r²SCAN with a full core hole gives an O atom (neighbours Ga at 1.86 Å (which has 4 O), Zn at 1.94 Å (4 O), In at 2.32 Å (6 O), In at 2.40 Å (6 O)) in amorphous InGaZnO4 of low density (5.53 g/cm³) (defect-free, quenched sample 4, 1 eV broadening, energy scale calibrated to ZnO's measured peak) (remark: not checked against measurements; a learned potential made the glass) a maximum cross-section σ$_{max}$ of the 1st of 3 O K-edge absorption peaks of 0.94 Mb, a cross section at the 2nd of 3 maxima in the O K-edge NEXAFS of 1.05 Mb and a maximum cross-section of the 3rd of 3 peaks in the O K-edge absorption spectrum of 0.41 Mb.